Simulation summary

LaFeSnO5 (P-1, no. 2)
functional: r2SCAN+U+rVV10
largest site-resolved magnetic moment: 3.75 Bohr magnetons
saturation magnetic polarisation J_s: 0.00 T
energy change from FM to the most stable non-FM ordering: -11 meV per magnetic atom

Cu2RuWO6 (Pc)
functional: r2SCAN
largest site-resolved magnetic moment: 0.89 Bohr magnetons
saturation magnetic polarisation J_s: 0.21 T
magnitude of the spin polarization at the Fermi level: 100 %
energy change from FM to the most stable non-FM ordering: 13 meV per magnetic atom

FeRhO3 (P63/mmc)
functional: r2SCAN+U
largest site-resolved magnetic moment: 3.71 Bohr magnetons
saturation magnetic polarisation J_s: 0.00 T
energy change from FM to the most stable non-FM ordering: -264.3 meV per magnetic atom

AgCuSF6 (P1, no. 1)
functional: r2SCAN+rVV10
largest site-resolved magnetic moment: 0.74 Bohr magnetons
saturation magnetic polarisation J_s: 0.00 T
energy change from FM to the most stable non-FM ordering: -33 meV per magnetic atom

V4O5F7 (P1, no. 1)
functional: r2SCAN+U
remark: the magnetic order is undecided
largest site-resolved magnetic moment: 0.78 Bohr magnetons
saturation magnetic polarisation J_s: 0.18 T
energy change from FM to the most stable non-FM ordering: 0.0 meV per magnetic atom

Y3TiO6 (C2/m)
functional: r2SCAN+U
largest site-resolved magnetic moment: 0.67 Bohr magnetons
saturation magnetic polarisation J_s: 0.00 T
energy change from FM to the most stable non-FM ordering: -28 meV per magnetic atom

Cu12Mo3O16(SO4)5 (Pm, no. 6)
functional: r2SCAN+U
remark: the magnetic order is undecided
largest site-resolved magnetic moment: 0.75 Bohr magnetons
saturation magnetic polarisation J_s: 0.00 T
energy change from FM to the most stable non-FM ordering: -3 meV per magnetic atom

Cu2RuO5 (P1, no. 1)
functional: r2SCAN
largest site-resolved magnetic moment: 1.25 Bohr magnetons
saturation magnetic polarisation J_s: 0.14 T
magnitude of the spin polarization at the Fermi level: 41 %